| Compound | Symmetry | Case | Functional | Result | experiment |
|---|---|---|---|---|---|
| V2CAs2 | R-3m | sheet, 1 layer | LDA | work function 5.33 eV | - |
| Ta₃B₂ | P4/mbm | Sc_{Ta} (12-fold site), 1 in 18 | PBEsol | density of states within about 0.4 eV of the Fermi level 0.349 states/eV per atom | - |
| Ti6O | Cmmm | (010) surface, 8.1 Å film | r2SCAN | surface energy 2.74 J/m² | - |
| CaMgAuAl | C2/m | (001) facet, 7.6 Å film | PBEsol | work function 3.30 eV | - |
| TiMn₂S₆ | C2/m | - | r2SCAN+rVV10 | energy of formation -1.11 eV per atom | - |
| Co3Cu | - | (11-20) film, about 7 Å thick ({110} on the underlying cubic axes), with Ag for the outermost Cu | PBEsol | density of states within about 0.2 eV of the Fermi level 1.022 states/eV per atom; spin polarisation near the Fermi level -67.46 %; largest spin moment on one atom 1.852 μB | - |
| A15 V₃Au | - | - | r2SCAN | lattice constant a 4.840 Å | a = 4.883 Å (A15) |
| Pt₈Pd | - | slab model of the (110) surface, about 12 Å thick ({100} on the underlying cubic axes), with Ru for the outermost Pt | HSE12s | density of states within about 0.2 eV of the Fermi level 0.936 states/eV per atom | - |